{"formula": "CH₃CHC(O)CHCHCCH adsorbed on the Mo (110) facet", "xc": "rev-vdW-DF2", "d_min(C–Mo), adsorbate C to surface Mo [Å]": 2.19, "d_min(O–Mo), adsorbate O to surface Mo [Å]": 2.13, "maximum C–C bond distance in the adsorbate [Å]": 1.52, "adsorbate C–O bond length [Å]": 1.37}